crystal & system & method & remark & ionization potential [eV] \\
\hline
Ga2Te2ClI & isolated sheet, +1.5% biaxial strain in its plane & DFT (PBEsol) & doubtful & 6.15 \\
platinum(IV) sulfide & isolated sheet, on the lattice of PtSe2 & DFT (PBE) & - & 6.22 \\
CrAsS4 & isolated sheet, +1.5% biaxial strain in its plane & r2SCAN meta-GGA & not the ground state & 6.37 \\
antimony sulfide & isolated sheet, +4.8% uniaxial strain along a shortest lattice vector & DFT (PBE) & - & 5.88 \\
MnCl2 & sheet, on the lattice of CoCl2 & DFT (PBEsol) & - & 5.85 \\
BiSb3Se3Te3 & isolated sheet & rSCAN & - & 5.39 \\
gallium(II) selenide & isolated sheet, on the lattice of GaS & RPBE+D3+SOC & - & 5.39 \\
cadmium(II) bromide & isolated sheet & HSE06@PBE & - & 8.10 \\
BiSbTe3 & isolated sheet & WC & - & 5.26 \\
Hf3Se5Te & isolated sheet, -1.6% uniaxial strain along a shortest lattice vector & HSE06@PBE & - & 5.58 \\
Sb2SSeI2 & isolated sheet, -1.5% biaxial strain in its plane & r2SCAN+D3(BJ) & - & 6.28 \\
gallium(II) sulfide & isolated sheet, on the lattice of GaSe & PBE+D3 & - & 6.07 \\